1. Fe5Ge (space group P4/mmm): DFT (LDA) (remark: doubtful: it includes the strain energy of another functional's geometry) formation enthalpy 0.05 eV per atom
2. Bi₂CaS₄ (space group R3̄m): MS1 (remark: doubtful: it includes the strain energy of another functional's geometry) formation enthalpy -0.84 eV per atom
3. BaRhF6 (space group R-3m): DFT-PBEsol formation enthalpy -2.51 eV per atom
4. Ga₂S₂Se (space group R3̄m): HSE06+D3(BJ) (remark: doubtful: it includes the strain energy of another functional's geometry) formation enthalpy -0.69 eV per atom